{"formula": "bilayer of α-In2Se3-type Ga2S3 (fourfold side up) on α-In2Se3-type Ga2S3 (fourfold side down) sliding from AbBcA BcAaB to AbBcA CaBbC stacking", "case": "sites lettered from the bottom, anions in capitals", "xc": "optB86b-vdW", "remark": "not checked against measurements; sensitive to the choice of valence shells; a change to the β form may be easier than sliding", "sliding barrier (out of AbBcA BcAaB stacking) [meV per unit cell]": 20.54, "sliding barrier per area (out of AbBcA BcAaB stacking) [meV/Å²]": 1.820, "sliding barrier (out of AbBcA CaBbC stacking) [meV per unit cell]": 11.19}
{"formula": "antiparallel BL PtS2 in the AbC AcB → AbC BaC sliding transition", "case": "under a vertical pressure of 1 GPa, sites lettered from the bottom, anions in capitals", "xc": "rev-vdW-DF2", "remark": "not checked against measurements; sensitive to the choice of valence shells", "barrier height along the sliding path [meV per unit cell]": 34.49, "lateral sliding barrier divided by the in-plane cell area [meV/Å^2]": 3.166, "interlayer shear strength [MPa]": 781}
{"formula": "antiparallel PtSe2 (top)/ZrS2 (bottom) bilayer during a lateral shift from AbC AcB to AbC BaC stacking", "case": "sites lettered from the bottom, anions in capitals, strained to a common lattice", "xc": "r2SCAN+rVV10", "remark": "not checked against measurements", "sliding barrier (out of AbC AcB stacking) [meV per unit cell]": 22.63, "sliding barrier per area (out of AbC AcB stacking) [meV/Å²]": 1.928, "sliding barrier (out of AbC BaC stacking) [meV per unit cell]": 6.90, "peak interlayer shear stress (out of AbC AcB stacking) [MPa]": 384}
{"formula": "a parallel bilayer of HfS2 on GaS sliding from AbbA BcA to AbbA CaB stacking", "case": "sites lettered from the bottom, anions in capitals, strained to a common lattice", "xc": "r2SCAN+rVV10", "remark": "not checked against measurements", "sliding barrier (out of AbbA BcA stacking) [meV per unit cell]": 18.33, "sliding barrier per area (out of AbbA BcA stacking) [meV/Å²]": 1.633, "sliding barrier (out of AbbA CaB stacking) [meV per unit cell]": 7.52}
{"formula": "α-In2Se3 homobilayer (both tetrahedrally coordinated sides at the interface) switching from AcBbA BcCaB to AcBbA CaAbC by interlayer sliding", "case": "sites lettered from the bottom, anions in capitals", "xc": "DFT-LDA", "remark": "not checked against measurements; a layer's own planes slip at some shifts, so it may keep its form only by symmetry; a change to the β form may be easier than sliding", "barrier height along the sliding path [meV per unit cell]": 21.50, "lateral sliding barrier divided by the in-plane cell area [meV/Å^2]": 1.566}
{"formula": "antiparallel bilayer of boron phosphide on WS2 sliding from AbA Ba to AbA Cb stacking", "case": "sites lettered from the bottom, anions in capitals, strained to a common lattice", "xc": "r2SCAN+rVV10", "remark": "not checked against measurements", "sliding barrier (out of AbA Cb stacking) [meV per unit cell]": 24.90, "sliding barrier per area (out of AbA Cb stacking) [meV/Å²]": 2.833, "sliding barrier (out of AbA Ba stacking) [meV per unit cell]": 0.28, "peak interlayer shear stress (out of AbA Cb stacking) [MPa]": 519}
{"formula": "an antiparallel bilayer of SnS2 sliding from AbC AcB to AbC BaC stacking", "case": "under a vertical pressure of 4 GPa, sites lettered from the bottom, anions in capitals", "xc": "rev-vdW-DF2", "remark": "not checked against measurements; sensitive to the choice of valence shells", "barrier height along the sliding path [meV per unit cell]": 58.20, "lateral sliding barrier divided by the in-plane cell area [meV/Å^2]": 4.973, "interlayer shear strength [MPa]": 1168}
{"formula": "bilayer of α-In2Se3-type In2S3 (fourfold side up) on α-In2Se3-type In2S3 (fourfold side down) sliding from AbBcA BcAaB to AbBcA CaBbC stacking", "case": "sites lettered from the bottom, anions in capitals", "xc": "r2SCAN+rVV10", "remark": "not checked against measurements; a change to the β form may be easier than sliding", "sliding barrier (out of AbBcA CaBbC stacking) [meV per unit cell]": 21.86, "sliding barrier per area (out of AbBcA CaBbC stacking) [meV/Å²]": 1.687, "sliding barrier (out of AbBcA BcAaB stacking) [meV per unit cell]": 20.20}